Simulation summary

[PBEsol] lithium lanthanum selenide (LiLaSe₂) (No. 166): elastic stiffness c13 = 24.61 GPa, elastic stiffness c33 = 51.54 GPa, elastic stiffness c44 = 17.37 GPa, VRH Poisson's ratio = 0.281, aggregate compressional wave velocity VP = 3.658 km/s, S-wave velocity of the polycrystalline material = 2.019 km/s
[PBEsol] CGe₁₃Si₂ (No. 156): average volume per atom = 21.2 Å³/atom
[GFN1-xTB (tight binding)] Ge₁₀SiSn₅ (No. 156): average volume per atom = 26.7 Å³/atom
[LDA] silver zinc telluride (AgZnTe₂) (No. 38): DOS near EF (about ±0.4 eV) = 0.536 states/eV per atom
[TASK] magnesium cadmium zinc sulfide (MgCd₃Zn₂S₆) (No. 156), on the lattice of MgCd3Zn2Se6: calculated electronic band gap = 2.72 eV
[LDA] CrVNbN3 (I4mm): enthalpy of formation = -1.11 eV/atom
[MACE-MPA-0 (machine-learned potential)] intermetallic Au₄NiCd (No. 123): G_VRH = 21.00 GPa, E_Hill = 59.45 GPa, elastic stiffness c11 = 124.2 GPa, elastic stiffness c12 = 107.4 GPa, elastic stiffness c13 = 116.3 GPa, elastic stiffness c33 = 137.5 GPa
[PET-MAD-S 1.6 (machine-learned potential)] NaTlGeF6 (F-43m) (remark: without LO-TO splitting): highest optical phonon frequency at Γ = 602 1/cm
[OFR2] sodium lithium vanadium fluoride (NaLiVF₆) (No. 149): magnetic moment per atom = 0.11 μ_B/atom
[PBEsol] potassium beryllium arsenide (KBe₄As₃) (No. 123): Debye temperature derived from elastic moduli = 369.5 K
[HSE06] cobalt lead germanide (Co₅PbGe) (No. 123) (remark: doubtful: the cell isn't fully relaxed; without LO-TO splitting): highest optical phonon frequency at Γ = 260 1/cm
[r2SCAN] ULa2O6 (P-3m1): hole effective mass (harmonic mean over directions) = 1.761 m_e
[PET-OMAD-S (machine-learned potential)] intermetallic AgCuZn₄ (No. 12) (remark: doubtful: it relaxed to a cell whose proportions differ from the given one's by over 8%): average volume per atom = 13.7 Å³/atom
[PBEsol] intermetallic Ti₃Ru₂Al (No. 123), on the lattice of Ti3Cu2Al: elastic stiffness c33 = 205.5 GPa, elastic stiffness c44 = 62.32 GPa, VRH Poisson's ratio = 0.357, aggregate compressional wave velocity VP = 6.068 km/s, S-wave velocity of the polycrystalline material = 2.858 km/s, Debye temperature derived from elastic moduli = 393.4 K
[mBEEF] Ti2TaAl3 (Cmmm): enthalpy of formation = -0.39 eV/atom
[HSE06] GeN₄SiZr (No. 74), +1% biaxial strain in the (001) plane: calculated electronic band gap = 1.59 eV